Q: What does r2SCAN molecular dynamics give for one impact of a neutral 50 eV Ar atom on SiO2 (amorphous, 1.4 free OH/nm²) (incident at 75° from the normal, on a line that passes 1.57 Å from O 0.6 Å below the top and 1.87 Å from O 0.4 Å below the top, slab at 0 K, depths below the host's highest atom, negative above it) (remark: one trajectory, not a mean; a learned potential made the glass)?
A: The depth of the projectile at t = 0.8 fs is -1.75 Å, the depth of the projectile at t = 5 fs is -1.58 Å, the depth of the projectile at t = 9.2 fs is -1.41 Å, the depth of the projectile at t = 13.4 fs is -1.24 Å, the depth of the projectile at t = 17.6 fs is -1.08 Å and the depth of the projectile at t = 21.9 fs is -0.94 Å.

Task: estimate the r2SCAN ΔSCF on HSE06 geometries result for a Si atom (bonded to 3 N at 1.86 to 2.04 Å; 0.0 Å from the defect's centre; 1.0 Å into the amorphous Si3N4 from the interface at the N face (000-1) of Al0.25Ga0.75N) at a Si dangling bond (backed by three N) (charge -1; 1.0 Å into the amorphous Si3N4 from the interface at the N face (000-1) of Al0.25Ga0.75N) in a stack of Si3N4 on the polar faces of Al0.25Ga0.75N (remark: atoms' shifts narrowly missed their lab check; one small model of the interface; the frozen core made Si's shifts 12% too large in test molecules).
Answer: ΔBE(Si 2p) vs. the interior mean of defect-free amorphous Si3N4 -1.93 eV

Task: estimate the HSE result for a Fe interstitial in monoclinic HfO2 in P21/c (charge +2, spin 2, about Ci symmetry, nucleus: Fe with 4 O at 1.94 to 1.98 Å and 2 Hf at 2.54 Å, part of the defect and with the most spin).
Answer: Voronoi atomic spin population ρ 3.617 electrons, integrated s spin density inside the atomic PAW sphere 0.025 electrons, integrated p spin density inside the atomic PAW sphere 0.016 electrons and d-projected spin magnetization within the atom's PAW sphere 3.536 electrons

Task: estimate the r2SCAN-D4//ωB97X-D3(BJ) result for the gas-phase ion-pair formation e⁻ + PMe2(OtBu) → PMe(OtBu)⁺ + CH3⁻ + e⁻ (remark: not checked against measurements).
Answer: 0 K thermochemical threshold energy 9.72 eV

Q: What does B3LYP-D4/C-PCM give for the fourth transition state in the aqueous cleavage of the Si-O bond of Si(OSiH3)2(NH2)-OSiH3 (a cluster model of silicon oxynitride) by HF (3 further explicit waters, etchant at 1 mol/L, associative path; at this point: Si-O breaks) (remark: the vibrations don't confirm a saddle)?
A: The Si–O distance to the leaving group is 2.816 Å and the magnitude of the imaginary vibrational frequency is 27 cm^-1.

Task: estimate the r²SCAN result for an O vacancy near the interface of orthorhombic Hf0.5Zr0.5O2(100) on amorphous SiO2 (5.9 Å into the orthorhombic Hf0.5Zr0.5O2 from interface 1, at a site bonded to 1 Hf + 2 Zr) (remark: one site in one model; shallow levels aren't counted).
Answer: lowest-formation-energy charge state at the VBM of orthorhombic Hf0.5Zr0.5O2 2 e and preferred charge state with E_F at the bottom of the conduction band of orthorhombic Hf0.5Zr0.5O2 -2 e

Q: What does r2SCAN-D4//PBE0-D3(BJ) give for the gas-phase reaction GeBr4 + NH3 → GeBr3(NH2) + HBr (remark: not checked against measurements; the barrier from the reactants' complex may be much higher)?
A: The enthalpy of activation at 298 K (one step, relative to separated reactants) is 59.3 kJ mol⁻¹.

Q: What does HISS + one-dimensional multiphonon theory with HSE06 coupling give for an Ag dopant on a Ga site in monoclinic Ga2O3 (on the Ga site with 6 O neighbours at a mean 2.00 Å, net spin 1 μB at charge +1 and 2 μB at charge 0) (remark: the host also self-traps holes; from an extrapolated curve; such values missed their lab check badly, and real capture can be far faster)?
A: The direct NMP hole capture cross section, 300 K, charge state 0 is 3.3e-15 cm².

Q: What does r2SCAN+rVV10//rev-vdW-DF2 give for the reaction CH3OH* → CH3* + OH* on Ir(111) precovered with 1.9 (EtCp) per nm² (1.61 nm² cell) (remark: the same calculation in rev-vdW-DF2 missed its lab check on clean surfaces' barriers)?
A: The activation energy (E_a) relative to the adsorbed reactant state is 1.95 eV, the reverse activation energy relative to the separately adsorbed products is 2.17 eV and the apparent activation barrier, referenced to the gas-phase reactant is 1.28 eV.

Task: estimate the LAK on r2SCAN geometries result for an O atom (bonded to 2 In and 2 Ga; 3.59 Å from the defect) at an O vacancy (charge +2; the missing O was bonded to 3 In and 1 Ga; nearest metals In at 2.1 Å, Ga at 2.1 Å, In at 2.4 Å, In at 2.7 Å and Ga at 3.1 Å) in indium gallium oxide (amorphous, 2 In per 1 Ga) (remark: such values missed their lab check; a learned potential made the glass).
Answer: C_Q(¹⁷O) -2.74 MHz

Task: estimate the r²SCAN result for GaMgLa in P-62m (r2SCAN structure).
Answer: average carrier speed at the Fermi level 3.14 ×10⁵ m/s

Q: What does rev-vdW-DF2 give for SiH2Cl on (010)-oriented ScSi with a mixed Sc/Si terminating layer (crystal axes chosen so that c < a < b) (remark: some starts fell apart, so it may be short-lived)?
A: The net Bader charge of the adsorbate is -0.75 e, the work-function difference between the surface with and without the adsorbate, one adsorbate per 1.16 nm² is 0.73 eV and the maximum harmonic vibrational wavenumber of the adsorbate is 2039 cm^-1.

Q: What does ωB97M-V//ωB97X-D3(BJ) give for dissociative electron attachment to gas-phase BCl2(NCO) yielding BCl(NCO)⁻ + Cl (remark: not checked against measurements)?
A: The 0 K thermochemical threshold energy is 3.82 eV.

Q: What does RPBE on r2SCAN geometries give for a single interstitial V atom in a-TiN (relaxed from the largest voids, mean over sites) (remark: not checked against measurements; a learned potential made the glass)?
A: The insertion energy relative to bulk V is -0.14 eV.

Q: What does HSE06 on r2SCAN+rVV10 geometries give for anatase-type TiO2 with Ti-site co-doping by 1 Zn and 1 W per 8 formula units (lowest arrangement found, stress-free, space group P-42m) (remark: not checked against measurements)?
A: The calculated energy gap is 3.70 eV.

Q: What does r²SCAN give for B on Si's site next to N on Si's site in diamond cubic Si in Fd-3m (charge 0, C3v symmetry, local vibrational mode: the 2nd highest of 2, 2-fold degenerate)?
A: The fraction of the mode's kinetic energy localized on the defect's N atom is 0.79, the largest single-atom fractional contribution to the mode kinetic energy among the 3 Si neighbors 1.84 Å away from the N of the defect is 0.07, the squared amplitude of the normalized mass-weighted eigenvector on a Si atom 1.84 Å from the defect N, 2nd largest of 3 such values is 0.07 and the 3rd highest kinetic energy distribution (KED) fraction among the 3 silicon atoms 1.84 Å from the defect's nitrogen is 0.07.